DFT results

optB88-vdW//rev-vdW-DF2 run on transfer of one hydrogen atom from CH3OH* to the surface, leaving CH3O*, on Rh(111) initially covered with 1.9 EtCp groups/nm², supercell area of 1.57 nm² (remark: the same calculation in rev-vdW-DF2 missed its lab check on clean surfaces' barriers) finished: activation barrier relative to the adsorbed reactant = 0.79 eV, reverse activation barrier from the separately adsorbed products = 0.79 eV